{"formula": "GeSb2Te4", "sg": "R-3m", "case": "neutral vacancy on the Te sublattice (V_Te) (next to 3 Sb and 3 Te), 28-atom cell", "xc": "r2SCAN+SOC", "average DOS within approximately ±0.4 eV of the Fermi level [states/eV per atom]": 0.486}
{"formula": "Li2CuO2", "sg": "C2/m", "case": "Au incorporated on the Cu sublattice (Au_Cu), 1 in 5", "xc": "PBEsol", "remark": "doubtful", "average DOS within approximately ±0.4 eV of the Fermi level [states/eV per atom]": 0.375}
{"formula": "Pt3Se2Te4", "sg": "Cm", "xc": "PBEsol", "average DOS within approximately ±0.4 eV of the Fermi level [states/eV per atom]": 0.349}
{"formula": "ZrWAlC", "sg": "P-6m2", "case": "Ta incorporated on the Zr sublattice (Ta_Zr), 1 in 8", "xc": "PBEsol", "average DOS within approximately ±0.4 eV of the Fermi level [states/eV per atom]": 0.479}
{"formula": "Ga2NAs", "sg": "R3m", "case": "S incorporated on the As sublattice (S_As), 1 in 7", "xc": "vdW-DF-C09", "average DOS within approximately ±0.4 eV of the Fermi level [states/eV per atom]": 0.107}
{"formula": "MoSiC2", "sg": "P-4m2", "xc": "PBEsol", "average DOS within approximately ±0.4 eV of the Fermi level [states/eV per atom]": 0.651}
{"formula": "Zr3Ru3V2Si", "sg": "P-6", "xc": "PW91", "average DOS within approximately ±0.4 eV of the Fermi level [states/eV per atom]": 0.948}
{"formula": "MgIrAl2", "sg": "Fm-3m", "case": "Ag incorporated on the Mg sublattice (Ag_Mg), 1 in 8", "xc": "PBEsol", "average DOS within approximately ±0.4 eV of the Fermi level [states/eV per atom]": 0.271}
{"formula": "RuIrBr6", "sg": "P-31m", "case": "neutral Ir self-interstitial (Ir_i), 24-atom cell", "xc": "PBE+D3(BJ)", "remark": "doubtful", "average DOS within approximately ±0.4 eV of the Fermi level [states/eV per atom]": 0.460}
{"formula": "Ta2NbMo4", "sg": "Fmm2", "case": "W incorporated on the Mo sublattice (W_Mo) (site 3 of 4), 12.5% W", "xc": "optB88-vdW", "average DOS within approximately ±0.4 eV of the Fermi level [states/eV per atom]": 0.681}
{"formula": "Pd5In3", "sg": "Pbam", "xc": "PBE", "average DOS within approximately ±0.4 eV of the Fermi level [states/eV per atom]": 0.345}
{"formula": "ZnSiSb2", "sg": "R3m", "case": "Ge substituting for Si, 1 in 13", "xc": "PBE", "average DOS within approximately ±0.4 eV of the Fermi level [states/eV per atom]": 0.224}
{"formula": "CuC2N2S2", "case": "Fe incorporated on the Cu sublattice (Fe_Cu) in a sheet, 1 in 5", "xc": "RPBE", "remark": "not the ground state", "average DOS within approximately ±0.4 eV of the Fermi level [states/eV per atom]": 0.320, "spin polarization near E_F [%]": -27.97, "total spin moment per cell [μ_B]": 1.958, "max. atomic spin moment m_s [μ_B]": 0.874}
{"formula": "Ti2CN", "sg": "Pmm2", "xc": "PBE", "remark": "doubtful", "average DOS within approximately ±0.4 eV of the Fermi level [states/eV per atom]": 0.659}
{"formula": "Ba2CaOsO6", "sg": "Fm-3m", "xc": "PBEsol", "average DOS within approximately ±0.4 eV of the Fermi level [states/eV per atom]": 0.441, "spin polarization near E_F [%]": 41.12, "max. atomic spin moment m_s [μ_B]": 0.925}
{"formula": "Mg2PdAg", "sg": "Cmmm", "case": "under +1.2% of biaxial strain in the (110) plane", "xc": "r2SCAN", "average DOS within approximately ±0.4 eV of the Fermi level [states/eV per atom]": 0.331}
{"formula": "TiTaNb4N6", "sg": "P3m1", "xc": "MS2", "average DOS within approximately ±0.4 eV of the Fermi level [states/eV per atom]": 0.271}
{"formula": "NaFeAs", "sg": "P4/nmm", "case": "neutral Na vacancy, 24-atom cell", "xc": "r2SCAN+rVV10", "average DOS within approximately ±0.4 eV of the Fermi level [states/eV per atom]": 0.592}
{"formula": "ZnMn2Se4", "sg": "I41/amd", "xc": "SCAN", "average DOS within approximately ±0.4 eV of the Fermi level [states/eV per atom]": 0.338, "spin polarization near E_F [%]": 98.69, "max. atomic spin moment m_s [μ_B]": 4.026}
{"formula": "D022 VAl3", "sg": "I4/mmm", "xc": "r2SCAN", "average DOS within approximately ±0.4 eV of the Fermi level [states/eV per atom]": 0.201}
{"formula": "Sn2GeSi5", "sg": "R3m", "case": "neutral Si vacancy (next to 4 Sn), 32-atom cell", "xc": "PBE", "average DOS within approximately ±0.4 eV of the Fermi level [states/eV per atom]": 0.187}
{"formula": "FeTe", "sg": "Cmme", "case": "Ga substituting for Fe, under -2.4% of biaxial strain in the (001) plane, 1 in 16", "xc": "rev-vdW-DF2", "average DOS within approximately ±0.4 eV of the Fermi level [states/eV per atom]": 0.860, "spin polarization near E_F [%]": -1.94, "total spin moment per cell [μ_B]": 1.577, "max. atomic spin moment m_s [μ_B]": 1.986}
{"formula": "Ti2FeCo", "sg": "P4/mmm", "xc": "PBE", "average DOS within approximately ±0.4 eV of the Fermi level [states/eV per atom]": 0.715, "spin polarization near E_F [%]": 37.74, "max. atomic spin moment m_s [μ_B]": 0.861}
{"formula": "Sn3Ge2C3", "sg": "Cmm2", "xc": "PBE", "average DOS within approximately ±0.4 eV of the Fermi level [states/eV per atom]": 0.335}
{"formula": "SrPtAs", "sg": "P63/mmc", "case": "neutral Pt vacancy, 24-atom cell", "xc": "PBE", "remark": "doubtful", "average DOS within approximately ±0.4 eV of the Fermi level [states/eV per atom]": 0.544}
{"formula": "ZrTiMoSi6", "sg": "P2", "case": "Y incorporated on the Zr sublattice (Y_Zr), 1 in 4", "xc": "PBEsol", "average DOS within approximately ±0.4 eV of the Fermi level [states/eV per atom]": 0.321}
{"formula": "TlBi2", "sg": "P6/mmm", "case": "neutral Bi on the Tl site (Bi_Tl), 36-atom cell", "xc": "PBE+D3(BJ)", "average DOS within approximately ±0.4 eV of the Fermi level [states/eV per atom]": 0.485}
{"formula": "Ti3VSi2Ge2", "sg": "Pmmm", "case": "Sn incorporated on the Ge sublattice (Sn_Ge), 1 in 8", "xc": "r2SCAN", "average DOS within approximately ±0.4 eV of the Fermi level [states/eV per atom]": 0.602}
{"formula": "AgCuAl2", "sg": "P2/m", "case": "neutral vacancy on the Cu sublattice (V_Cu), 32-atom cell", "xc": "PBEsol", "average DOS within approximately ±0.4 eV of the Fermi level [states/eV per atom]": 0.352}
{"formula": "NbWMo2S8", "sg": "Pmm2", "case": "Bi incorporated on the S sublattice (Bi_S) (next to 1 Mo and 2 Nb), 1 in 16", "xc": "vdW-DF-C09", "average DOS within approximately ±0.4 eV of the Fermi level [states/eV per atom]": 0.247}
{"formula": "Pt8GeSi3", "sg": "Pm", "xc": "revTPSS", "average DOS within approximately ±0.4 eV of the Fermi level [states/eV per atom]": 0.181}
{"formula": "TaWS2Se2", "sg": "P-6m2", "xc": "r2SCAN+D3(BJ)", "remark": "doubtful", "average DOS within approximately ±0.4 eV of the Fermi level [states/eV per atom]": 0.363}